Ba3Sr4O7 [Immm], -2.4% uniaxial strain along [001]; SevenNet-0 (machine-learned potential); strain energy Es: 3.421 meV/atom; uniaxial normal stress (compression negative): -2.346 GPa
ZnSnF6 [R-3], -1.5% biaxial strain in the (0001) plane; PET-OMat-S (machine-learned potential); strain energy Es: 0.548 meV/atom; average in-plane stress (tensile positive): -0.407 GPa